Calculated properties

According to rMS-RPBEl, NbW (010) (Cmmm) (t_film = 4.5 Å) has a surface formation energy of 2.8 J m⁻².
At the optB88-vdW level, Ti2Nb2C3N (11-20) (R-3m) (t_film = 7.7 Å) (remark: doubtful: it includes the strain energy of another functional's geometry) shows a surface formation energy of 3.3 J m⁻².
According to DFT-LDA, MnCr2TaO8 (010) (Cmmm) (t_film = 9.6 Å) (remark: not the ground state; doubtful: it includes the strain energy of another functional's geometry) has a surface formation energy of 1.1 J m⁻².
According to r2SCAN meta-GGA, Fe4Pd4Ni (100) (I4/mmm) (t_film = 8.0 Å) (remark: doubtful: it includes the strain energy of another functional's geometry) has a surface formation energy of 1.9 J m⁻².
According to HSE06 hybrid DFT, Zr2Ni7 (001) (C2/m) (t_film = 6.0 Å) (remark: doubtful: it includes the strain energy of another functional's geometry) has a surface formation energy of 2.3 J m⁻².
At the DFT-LDA level, Co2NiAl3 (101) (P4/mmm) (t_film = 10.7 Å) (remark: doubtful: it includes the strain energy of another functional's geometry) shows a surface formation energy of 3.0 J m⁻².
At the r2SCAN meta-GGA level, Ta5Mo (100) (C2/m) (t_film = 4.9 Å) shows a surface formation energy of 2.8 J m⁻².
According to DFT (PBEsol), the (100) surface of CsRbBi2S4 (C2) (7.8 Å film) has a surface formation energy of 0.1 J m⁻².
According to HSE03+SOC, CaMgGe (100) (Pnma) (t_film = 14.8 Å) has a surface formation energy of 0.8 J m⁻².
At the DFT (PBEsol) level, the (101) surface of Ba4CaF10 (I4/m) (10.2 Å film) shows a surface formation energy of 0.5 J m⁻².
According to HSE06 hybrid DFT, RhTeS2 (10-10) (R-3m) (t_film = 10.2 Å) (remark: doubtful: it includes the strain energy of another functional's geometry) has a surface formation energy of 0.8 J m⁻².
According to WC, Zr2Nb (100) (P4/nmm) (t_film = 8.3 Å) (remark: doubtful: it includes the strain energy of another functional's geometry) has a surface formation energy of 1.9 J m⁻².